Computed values

Q: What does rev-vdW-DF2 give for HCHO(ads) → HCO(ads) + H(ads) on Ru(0001) at a Cl precoverage of 5.9 nm⁻² (lateral cell area: 1.02 nm²) (remark: not checked against measurements)?
A: The surface reaction energy ΔE, each adsorbate in its own cell is -0.56 eV.